Computed values

Formula & Case & Method & Number of unpaired spins in the +1 charge state (4f electrons not counted) & Number of unpaired spins in the 0 charge state (4f electrons not counted) & Number of unpaired spins in the -1 charge state (4f electrons not counted) \\
\hline
zinc telluride (ZnTe) & Gd substituting for Zn & r²SCAN+rVV10 & 0.0 & 1 & 0.0 \\